Computed values

formula, symmetry, system, theory, remark, result
TaVGe, P4/nmm, "neutral Ge vacancy, 24-atom cell, from the pure elements", DFT (PBEsol), -, defect formation energy 3.33 eV
Zr2Ru3PdSi3, "Amm2, no. 38", -, r2SCAN meta-GGA, -, lattice parameter a 3.761 angstrom; b lattice parameter 10.89 angstrom; c lattice constant 6.669 angstrom; theoretical density 8.224 g/cm3; mean NN distance 2.519 angstrom; smallest interatomic separation 2.426 angstrom
Cd3AlGa2As3Se3, "Cm, no. 8", -, HSE06 hybrid DFT, -, atomic volume 25.6 Å³ per atom
MoNiB2, "P21/m, no. 11", "neutral interstitial carbon atom, 32-atom host supercell", BEEF-vdW, -, mean density of states in a window of roughly ±0.4 eV centred on E_F 0.340 states/eV per atom
PtMn, P4/mmm, "Ir substituting for Pt, 1 in 16", DFT (PBEsol), -, total magnetization of the cell 0.000 μB
Ru2Co2NiSi10, "C2/m, no. 12", -, PET-OMat-S (machine-learned potential), -, frequency of the lowest Γ-point optical mode (negative values denote imaginary frequencies) 105.0 cm-1
HfAuAl, P-6m2, -, MS1, -, mean density of states in a window of roughly ±0.2 eV centred on E_F 0.483 states/eV per atom; ⟨v_F⟩ 5.199 10⁵ m/s
LiO (dilithium peroxide), "P-6m2, no. 187", "(11-20)-oriented surface, thickness t = 9.3 Å", TASK, -, EA 0.84 eV
LaYRu2Zn, "Cm, no. 8", -, HISS, -, mean density of states in a window of roughly ±0.4 eV centred on E_F 0.419 states/eV per atom
RbCu2I3, Pnma, "(100) surface, 13.9 Å film", SCAN+rVV10, -, calculated minimum vertical band gap 2.526 eV
W3MoGeSi7, Imm2, "neutral W vacancy (next to 2 Ge and 8 Si), 36-atom cell", r2SCAN+SOC, -, mean density of states in a window of roughly ±0.4 eV centred on E_F 0.122 states/eV per atom
LiSc2NbO6, "R3, no. 146", -, HSE06 hybrid DFT, -, lattice parameter a 5.271 angstrom; c lattice constant 14.41 angstrom
Ba4PdP2, "I-42d, no. 122", "cobalt replacing palladium, 1 of 4 replaced", r2SCAN+rVV10, doubtful, substitution energy 2.77 eV
SrAgGa6, P4/mmm, -, r2SCAN meta-GGA, -, mean density of states in a window of roughly ±0.4 eV centred on E_F 0.263 states/eV per atom
Ca2RuIrSn4, "Amm2, no. 38", "silver replacing iridium, 1 of 4 replaced", r2SCAN meta-GGA, -, substitution energy 1.09 eV
SrCaY4S8, R3m, "neutral S vacancy (next to 1 Ca, 1 Sr and 2 Y), 28-atom cell", r2SCAN meta-GGA, -, mean outward displacement of first-shell atoms from the defect site -0.103 angstrom; maximum displacement of a host atom from its unrelaxed position 0.342 angstrom